Task: estimate the WC result for InAl2As2Sb in Cm.
Answer: reciprocal of the direction-averaged inverse hole effective mass 0.107 m_0

Q: What does WC give for TaNbO5 in I4mm (external pressure of 6 GPa) (remark: doubtful)?
A: The reciprocal of the direction-averaged inverse hole effective mass is 1.462 m_0.

Task: estimate the GGA-PBEsol result for Ba2ZrPbO6 in P4/mmm (remark: doubtful).
Answer: reciprocal of the direction-averaged inverse hole effective mass 0.837 m_0

Q: What does GLLB-SC give for SiO2 in C2 (remark: doubtful)?
A: The reciprocal of the direction-averaged inverse hole effective mass is 6.160 m_0.

Q: What does GGA-PBEsol give for Bi2ZrWO8 in C2?
A: The reciprocal of the direction-averaged inverse hole effective mass is 0.681 m_0.

Q: What does r2SCAN+D3(BJ) give for LiBe2BO3F2 in R32 (remark: doubtful)?
A: The reciprocal of the direction-averaged inverse hole effective mass is 2.051 m_0.

Q: What does r²SCAN give for In3BN4 in P3m1?
A: The reciprocal of the direction-averaged inverse hole effective mass is 0.172 m_0.

Task: estimate the WC result for 3C-silicon carbide.
Answer: reciprocal of the direction-averaged inverse hole effective mass 0.482 m_0
In the lab, it shows a hole mass of 0.45 m_e (3C).